Calculations on W4SSe7 [P3m1] with HSE06@PBE yield a calculated energy gap of 1.15 eV.